DFT results

NiZnSb (F-43m) by r2SCAN -> λ at the reflectance dip 700 nm, R at the reflectance dip 33 %
EuIrP (P213, cubic) by r2SCAN -> mean Bader atomic volume of europium 19.3 Å³, mean Bader atomic volume of iridium 24.1 Å³, mean Bader atomic volume of phosphorus 17.7 Å³
C14H14CuN8O12 (P-1, triclinic) by r2SCAN+rVV10 -> 11 component of the elastic stiffness tensor in Voigt notation 28.2 GPa, 12 component of the elastic stiffness tensor in Voigt notation 15.3 GPa, 13 component of the elastic stiffness tensor in Voigt notation 14.1 GPa, 22 component of the elastic stiffness tensor in Voigt notation 58.9 GPa, 23 component of the elastic stiffness tensor in Voigt notation 28.0 GPa, 33 component of the elastic stiffness tensor in Voigt notation 53.6 GPa
Hf2NbAg (P4/mmm, tetragonal) by r2SCAN -> DOS(EF) (with SOC) 0.91 per eV per atom